1. Bi4Se3S3 (Pmc21), Pm on Bi's site, site 2b at 0.5 0.42 0.97, in the growth that favours it most: r2SCAN+rVV10 with HSE06 band edges formation energy with Fermi level in mid gap 0.27 eV
2. Bi3In5S12 (C2/m), interstitial S: r2SCAN with HSE06 band edges (remark: further charges may be stable) transition level above valence band (0/-2) 2.07 eV, transition level below conduction band (0/-2) 0.03 eV
3. cerussite (PbCO3) (Pnma), interstitial Pb: HSE06 (remark: further charges may be stable) transition level above valence band (+4/+2) 0.33 eV, transition level below conduction band (+4/+2) 4.29 eV, transition level above valence band (+2/0) 3.33 eV, transition level below conduction band (+2/0) 1.30 eV
4. YVOSe2 (C2/m), (001) surface, ending in Se over V: r2SCAN work function 5.62 eV
5. ZrPtSn (F-43m), (100) surface, ending in half a plane of Pt over ZrSn: r2SCAN work function 3.94 eV
6. Bi$_{4}$Ge$_{0.5}$Sn$_{0.5}$Te$_{7}$ (P$\bar{3}$m1), randomly substituted solid solution: HSE06 calculated band gap 0.87 eV
7. Cd3SeS2 (Fdd2), Se vacancy: DD-RSH-CAM (remark: further charges may be stable) transition level above valence band (+2/0) 1.62 eV, transition level below conduction band (+2/0) 0.81 eV
8. CdAs$_{2}$ (cadmium diarsenide) (I4$_{1}$22), Ge substitutional on As: r2SCAN+rVV10 with HSE06 band edges transition level above valence band (0/-1) 0.08 eV, transition level below conduction band (0/-1) 0.85 eV
9. ZrCu$_{2}$Zn (Fm$\bar{3}$m), isolated Mn solute atom: r2SCAN (remark: it replaces Zn; with a chemical potential of -0.35 eV for the replaced atom) heat of solution from its element 0.24 eV
10. K$_{3}$Au$_{3}$Sb$_{2}$ (R$\bar{3}$m), Ba substitutional on Au: r2SCAN+rVV10 with HSE06 band edges (remark: further charges may be stable) transition level above valence band (+1/0) 1.38 eV, transition level below conduction band (+1/0) 0.01 eV
11. Sc2Ti2SbAs (I4mm), (101) surface, ending in Sc over Ti and, on the other side, ending in Sb over Ti: r2SCAN mean surface energy 1.53 J/m², mean tensile surface stress averaged over directions 1.6 N/m
12. Cu$_{4}$O(PO$_{4}$)$_{2}$ (P$\bar{1}$), neutral O vacancy, under O-rich conditions, 2i site with fractional coordinates 0.2, 0.78, 0.8: r2SCAN defect formation energy 2.73 eV
13. Bi2OS2 (P4/nmm), S on Bi's site, site 2c at 0.25 0.25 0.63: r2SCAN+rVV10 with HSE06 band edges transition level above valence band (+1/0) 0.44 eV, transition level below conduction band (+1/0) 0.84 eV, transition level above valence band (0/-1) 0.77 eV, transition level below conduction band (0/-1) 0.52 eV
14. FeSb2F12 (P-1): r2SCAN+U+rVV10 exfoliation energy 18.0 meV/Å², exfoliation energy 29 meV/atom, layer ionisation energy 8.07 eV, layer electron affinity 5.55 eV
15. zinc-blende ZnSe (F-43m), Zn on Se's site: r2SCAN with HSE06 band edges emission width at 300 K (hole capture at charge +1) 0.40 eV
16. Cd$_{4}$BeS$_{5}$ (I$\bar{4}$), Cd vacancy: HSE06 (remark: further charges may be stable) transition level above valence band (+4/+2) 0.15 eV, transition level below conduction band (+4/+2) 2.44 eV, transition level above valence band (+2/0) 0.82 eV, transition level below conduction band (+2/0) 1.77 eV, transition level above valence band (0/-2) 1.22 eV, transition level below conduction band (0/-2) 1.38 eV